{"formula": "Hf-O bond breaking in the cluster Hf(OH)3-OY(OH)2(H2O), modelling doped or mixed HfO2, by HF together with H3O⁺ in aqueous solution", "case": "1 M pre-complexed etchant, +3 explicit H2O, new metal-ligand bond forms first", "xc": "B3LYP-D4/C-PCM", "remark": "this method missed its lab check; the metal has fewer neighbors than in many solids, so may react far more easily than its film; the metal may hold too few waters; ωB97M-V's barriers on metals are below measured ones; forms with a further bridge, which can be much lower, were left out", "rise in G at 25 °C evaluated between the same two points as the ωB97M-V barrier [kJ/mol]": 27.7}